According to DFT (r2SCAN), a substitutional Ga impurity at the Al site (Ga_Al) in Pt2CuAl (space group No. 139) (on 1 of 8 sublattice sites) has a substitution energy of 0.94 eV.
At the r2SCAN+D3(BJ) level, a substitutional P impurity at the S site (P_S) in Hf2SSe3 (space group No. 10) (on 1 of 4 sublattice sites) shows a substitution energy of 2.74 eV.